DFT results

When AgGaTe2 (I-42d) is calculated with r2SCAN (remark: without LO-TO splitting), the highest zone-center phonon is 201 cm-1.